Computed values

Task: estimate the DFT-LDA result for SnSi3O8 in R3m.
Answer: heat of formation -2.6 eV/atom

Q: What does DFT-LDA give for VNbC2 in P-6m2, hexagonal (remark: doubtful)?
A: The heat of formation is -0.1 eV/atom.

Q: What does DFT-LDA give for K4Ga4SSe7 in P3m1 (remark: doubtful: it includes the strain energy of another functional's geometry)?
A: The heat of formation is -0.2 eV/atom.

Task: estimate the r2SCAN meta-GGA result for NaSr2AsCl2 in P-6m2, hexagonal.
Answer: heat of formation -1.9 eV/atom

Q: What does r2SCAN meta-GGA give for AgC12 in P6/mmm, hexagonal (remark: doubtful: it includes the strain energy of another functional's geometry)?
A: The heat of formation is 0.1 eV/atom.

Task: estimate the PBE+U result for Ca4Co6O13 in Fmm2, orthorhombic.
Answer: heat of formation -1.9 eV/atom

Task: estimate the GGA-PBE result for W2NbGeSi5 in I4mm, tetragonal.
Answer: heat of formation -0.3 eV/atom

Q: What does r2SCAN meta-GGA give for Hf2VC3 in I4/mmm, tetragonal (remark: doubtful: it includes the strain energy of another functional's geometry)?
A: The heat of formation is -0.8 eV/atom.

Task: estimate the GGA-PBE result for SnSi2 in P6/mmm, hexagonal (remark: doubtful: it includes the strain energy of another functional's geometry).
Answer: heat of formation 0.4 eV/atom

Q: What does SevenNet-l3i5 (machine-learned potential) give for Bi2CTe in Cm, monoclinic?
A: The heat of formation is 0.8 eV/atom.

Task: estimate the PET-MAD-S 1.6 (machine-learned potential) result for B4N3P in Pmm2, orthorhombic.
Answer: heat of formation -0.7 eV/atom

Q: What does WC give for TaSi5C3Ge3 in P3m1, trigonal (remark: doubtful: it includes the strain energy of another functional's geometry)?
A: The heat of formation is 0.3 eV/atom.

Task: estimate the GGA-PBE result for SmNdMn4Ge4 in P4/mmm, tetragonal.
Answer: heat of formation -0.5 eV/atom

Task: estimate the MACE-MPA-0 (machine-learned potential) result for AlTaO4 in I41md.
Answer: heat of formation -3.1 eV/atom

Task: estimate the r2SCAN meta-GGA result for RuRhAl2 in Fm-3m.
Answer: heat of formation -1.0 eV/atom

Q: What does DFT-LDA give for La2MnAlO6 in P4/mmm, tetragonal?
A: The heat of formation is -3.4 eV/atom.